DFT results

r2SCAN run on NiRhAs(100) surface (#129), NiRhAs termination above NiRhAs finished: displacement of surface nickel atoms away from the middle of the slab = -0.05 Å, displacement of surface rhodium atoms away from the middle of the slab = -0.28 Å, displacement of surface arsenic atoms away from the middle of the slab = 0.03 Å